Compound  System  Functional  Remark  Internuclear distance of the chlorine-vanadium bond [Å]  H···A distance as acceptor A in O–H···A [Å]  Perpendicular height above the outermost heavy atom of the adsorbate-free substrate [Å]
low-cristobalite SiO2 (101) facet terminated by single silanols at 4.9/nm²  Cl atom (in Cl3V; bonded to V; accepting an H bond from O; one of 2 alike) of the adsorbed product of the step O-H* + VCl4 → O-VCl3* + HCl, adsorbed at a surface density of 0.61 × 10¹⁴ per cm²  r2SCAN+rVV10  the product may have lower forms  2.22  2.25  1.5